DFT results

With r²SCAN on HSE06 geometries, we obtain for manganese on a lattice site in diamond (C) (charge +1, spin 1, about C3v symmetry, nucleus: C with 4 C at 1.54 to 1.55 Å, 2.97 Å from the atom with the most spin, mean of 12 alike) (remark: in a test radical the isotropic part was over 25% off the all-electron value) a ¹³C isotropic hyperfine parameter a_iso of -1.20 MHz and an axial component b of the carbon-13 hyperfine tensor (A∥ = a + 2b) of 0.83 MHz. Calculations on carbon-site beryllium in 4H-CSi (4H polytype, charge +3, spin 1/2, on the quasi-cubic site of C, about C1 symmetry, nucleus: C with 4 Si at 1.84 to 1.90 Å, 3.64 Å from the atom with the most spin) with HSE06 yield a ¹³C isotropic hyperfine parameter a_iso of 15.1 MHz, an axial component b of the carbon-13 hyperfine tensor (A∥ = a + 2b) of 2.66 MHz, a site spin magnetisation (Voronoi-cell integration) of 0.026 electrons, a s-orbital spin population in the atom's PAW sphere of 0.002 electrons and a p-projected spin magnetization within the atom's PAW sphere of 0.013 electrons.